First-principles data

Calculations on the initial uptake of tetraisopropoxohafnium with no inhibitor on clean Cu(111) versus β-Si3N4(0001) with surface densities of 6.0 nm⁻² OH and 6.0 nm⁻² NH (precursor at 10 Pa) with transition-state theory on r2SCAN+rVV10 (no better than guessing on published processes) (remark: this method missed its lab check on sticking probabilities; first steps on ideal surfaces, not a film's selectivity; the slab has a lower form; this approach missed its lab check on selectivity; uptake on Cu(111) may be too high) yield an orders of magnitude in uptake-rate ratio, Cu(111) over hydroxylated Si3N4, at 350 °C of 0.0.